Calculated properties

β-Si3N4 (space group P63/m), As on N's site, charge -1, spin 1/2, on the N site with 3 Si at a mean 1.74 Å, about C1 symmetry, nucleus: Si with 3 N at 1.75 to 1.77 Å, 1 As at 2.25 Å and 1 Si at 2.44 Å, with the most spin
functional: HSE
remark: this charge is never the stable one; the isotropic part lacks core polarization
principal ²⁹Si hyperfine value (smallest in size): -264 MHz
principal ²⁹Si hyperfine value (middle in size): -265 MHz
principal ²⁹Si hyperfine value (largest in size): -369 MHz

diamond cubic Si, (V_Si–Se_Si) defect complex, charge 0, spin 1, about C3v symmetry, nucleus: Si with 4 Si at 2.36 Å, 3.96 Å from the atom with the most spin, mean of 3 alike
functional: HSE
remark: the ground state is unsure; the isotropic part lacks core polarization
principal ²⁹Si hyperfine value (smallest in size): -8.29 MHz
principal ²⁹Si hyperfine value (middle in size): -8.53 MHz
principal ²⁹Si hyperfine value (largest in size): -13.2 MHz

4H-SiC, Co_i defect, 4H polytype, charge +1, spin 1, about C3v symmetry, nucleus: Si with 4 C at 1.86 to 1.93 Å and 1 Co at 2.52 Å, 2.52 Å from the atom with the most spin, mean of 3 alike
functional: HSE
remark: the isotropic part lacks core polarization
principal ²⁹Si hyperfine value (smallest in size): -5.52 MHz
principal ²⁹Si hyperfine value (middle in size): -6.56 MHz
principal ²⁹Si hyperfine value (largest in size): -8.63 MHz

α-quartz SiO2 (space group P3221), Zr on Si's site next to interstitial O, charge +2, spin 1, about C1 symmetry, nucleus: Si with 4 O at 1.56 to 1.91 Å, 2.76 Å from the atom with the most spin
functional: HSE
remark: the isotropic part lacks core polarization
principal ²⁹Si hyperfine value (smallest in size): -7.71 MHz
principal ²⁹Si hyperfine value (middle in size): -7.87 MHz
principal ²⁹Si hyperfine value (largest in size): -16.1 MHz

Si2N2O (space group Cmc21), F on O's site next to a vacancy of Si, charge -1, spin 1, about C1 symmetry, nucleus: Si with 1 O at 1.62 Å and 3 N at 1.69 to 1.74 Å, 3.41 Å from the atom with the most spin
functional: HSE
remark: the isotropic part lacks core polarization
principal ²⁹Si hyperfine value (smallest in size): 15.3 MHz
principal ²⁹Si hyperfine value (middle in size): 17.8 MHz
principal ²⁹Si hyperfine value (largest in size): 18.4 MHz